DFT results

B4O5S [P1, #1] was studied in r2SCAN+rVV10, where its density ρ equals 2.02 g/cm^3, its energy relative to competing phases equals 75 meV per atom and its cohesive energy (E_coh) equals 6.41 eV per atom.